Calculated properties

- m-HfO2, (Mg_Hf–S_O) defect complex, charge -1, spin 1/2, on the O site with 3 Hf at a mean 2.08 Å, about C1 symmetry, nucleus: O with 2 Hf at 2.05 Å, 1 Mg at 2.21 Å and 1 S at 2.31 Å, 2.31 Å from the atom with the most spin: HSE (remark: this charge is never the stable one) PAW-sphere p spin population of the atom 0.290 electrons